Calculated properties

Crystal  Symmetry  System  Theory  Remark  ΔHf [eV atom⁻¹]
InMg2Pt3  P4/mmm  -  rMS-RPBEl  doubtful: it includes the strain energy of another functional's geometry  -0.7
CuInSSe  I212121  superlattice, 1/1 stacking  AM05  -  -0.4
damiaoite (In2Pt)  -  -  r2SCAN meta-GGA  -  -0.6
Nb3Te  Pm-3n  -  SCAN  doubtful: it includes the strain energy of another functional's geometry  -0.3
CoCuNiSn  Amm2  superlattice, 1/1 stacking  PET-OMat-S (machine-learned potential)  -  0.0
BaPdAgBiSb  Pma2  2 + 2 superlattice  PET-MAD-S 1.6 (machine-learned potential)  -  -0.7
HfPbSn  C2/m  superlattice, 2/2 stacking  DFT (PBEsol)  -  -0.1
CuHgMn2Zn6Zr2  R3m  superlattice, 1/1 stacking  DFT (PBEsol)  -  -0.1
CoIr2Ni  I-4m2  -  r2SCAN+rVV10  -  0.1
NaSbSe2  R-3m  -  PET-OMat-S (machine-learned potential)  -  -0.6
Co4Pt2Al3Ga3  Pmmm  1 + 1 superlattice  r2SCAN meta-GGA  -  -0.5
CNbTi  P3m1  superlattice, 1/1 stacking  PBEsol+D3(BJ)-ATM  -  -0.6
ordered ZrSi0.5Ge0.5  P21/c  superlattice, 2/2 stacking  DFT (PBEsol)  -  -1.0
B2PSb  Pmc21  -  MS2  doubtful: it includes the strain energy of another functional's geometry  0.0
NbRu3  P63/mmc  -  WC  doubtful: it includes the strain energy of another functional's geometry  -0.1
AuCuSn  I4/mmm  -  r2SCAN+SOC  doubtful: it includes the strain energy of another functional's geometry  -0.1